Calculated properties

When K3La3PtO8 (space group R-3m) is calculated with HSE06, the theoretical direct gap Eg^dir is 3.11 eV, the theoretical band gap with SOC is 3.02 eV and the theoretical smallest direct gap including spin–orbit coupling (SOC) is 3.02 eV.
We ran HSE06 on Cs4ICl3 (space group #65) and found that its theoretical direct gap Eg^dir is 5.26 eV, its theoretical band gap with SOC is 5.01 eV and its theoretical smallest direct gap including spin–orbit coupling (SOC) is 5.01 eV.
When FeY2LiO6 (space group #148) is calculated with HSE06, the theoretical direct gap Eg^dir is 2.62 eV.
When SrNiSe2O8 (space group #148) is calculated with HSE06, the theoretical direct gap Eg^dir is 5.35 eV.
We ran r²SCAN+rVV10 on C8H20AlN3 (space group #2) and found that its theoretical direct gap Eg^dir is 4.53 eV.
When paracelsian (barium aluminosilicate) is calculated with HSE06, the theoretical direct gap Eg^dir is 6.71 eV and the theoretical band gap with SOC is 6.70 eV.
When TiCu2S3 (space group #36) is calculated with HSE06, the theoretical direct gap Eg^dir is 1.10 eV and the theoretical band gap with SOC is 0.92 eV.
When SnMgCu2Te4 (space group #121) is calculated with HSE06, the theoretical direct gap Eg^dir is 0.93 eV, the theoretical band gap with SOC is 0.71 eV and the theoretical smallest direct gap including spin–orbit coupling (SOC) is 0.71 eV.
We ran HSE06 on Cs3ScF6 (space group P4/mnc) and found that its theoretical direct gap Eg^dir is 8.53 eV and its theoretical band gap with SOC is 8.40 eV.
We ran r²SCAN+rVV10 on ZrHgSe2 (space group #166) and found that its theoretical direct gap Eg^dir is 0.39 eV and its theoretical band gap with SOC is 0.32 eV.
When C18H30Cl2O2P2PtS2 (space group P-1) is calculated with HSE06, the theoretical direct gap Eg^dir is 3.90 eV, the theoretical band gap with SOC is 3.86 eV and the theoretical smallest direct gap including spin–orbit coupling (SOC) is 3.94 eV.
We ran HSE06 on KYHg2F8 (space group Pmmm) and found that its theoretical direct gap Eg^dir is 4.17 eV, its theoretical band gap with SOC is 4.01 eV and its theoretical smallest direct gap including spin–orbit coupling (SOC) is 4.04 eV.
When MnPb2Rb3F9 (space group #164) is calculated with HSE06, the theoretical direct gap Eg^dir is 4.53 eV and the theoretical band gap with SOC is 3.41 eV.
We ran HSE06 on Np4CaO12 (space group #12) and found that its theoretical direct gap Eg^dir is 2.54 eV.
When Cs2SiTe2S (space group C2/m) is calculated with HSE06, the theoretical direct gap Eg^dir is 2.84 eV, the theoretical band gap with SOC is 2.71 eV and the theoretical smallest direct gap including spin–orbit coupling (SOC) is 2.71 eV.
When GaIn2Na3O6 (space group #12) is calculated with HSE06, the theoretical direct gap Eg^dir is 3.99 eV and the theoretical band gap with SOC is 3.90 eV.
When TiHfCe2N5 (space group #36) is calculated with HSE06, the theoretical direct gap Eg^dir is 0.62 eV.
When Cu3B6O12·H2O (space group Fdd2) is calculated with HSE06, the theoretical direct gap Eg^dir is 3.95 eV.
When CdCa3ON2 (space group #123) is calculated with HSE06, the theoretical direct gap Eg^dir is 1.72 eV and the theoretical band gap with SOC is 0.65 eV.
When RbLiMgPo2 (space group I-4m2) is calculated with HSE06, the theoretical direct gap Eg^dir is 2.09 eV, the theoretical band gap with SOC is 1.38 eV and the theoretical smallest direct gap including spin–orbit coupling (SOC) is 1.38 eV.
When ZrKRbBr6 (space group #163) is calculated with HSE06, the theoretical direct gap Eg^dir is 4.06 eV and the theoretical band gap with SOC is 3.97 eV.
We ran HSE06 on C10H5ClO3 (space group #2) and found that its theoretical direct gap Eg^dir is 3.69 eV and its theoretical band gap with SOC is 3.65 eV.
When KB3SeO7 (space group #14) is calculated with HSE06, the theoretical direct gap Eg^dir is 6.03 eV and the theoretical band gap with SOC is 6.02 eV.
When CaHAsO4·H2O (space group #60) is calculated with HSE06, the theoretical direct gap Eg^dir is 6.28 eV and the theoretical band gap with SOC is 6.28 eV.